| Crystal | Case | Theory | Remark | Arrhenius activation energy of the reaction from the adsorbed state (250 °C) [eV] | Log10 of the rate constant of the reaction from the adsorbed state in s⁻¹ (250 °C) | Log10 of the reverse rate constant in s⁻¹ (250 °C) | Arrhenius activation energy of desorption of the gaseous product (250 °C) [eV] | Log10 of the rate constant of desorption of the gaseous product in s⁻¹ (250 °C) | Log10 of the reaction probability per collision (250 °C) |
|---|---|---|---|---|---|---|---|---|---|
| a-SiO$_2$ (4.1 OH/nm²) | reaction Mo(CO)6 → Mo(CO)5* + CO at a full inhibitor layer of acetic acid (bound by AcOH + OH* → C2H3O2* + H2O; 3.4 per nm²), less one molecule per cell,, 1.45 nm² cell, gas at 10 Pa | transition-state theory on optB88-vdW//r²SCAN+rVV10 | not checked against measurements; one patch of a glass that a learned potential made; the slab has a lower form; with estimated vibrations | 1.27 | 0.9 | 9.8 | 0.16 | 12.0 | -9.1 |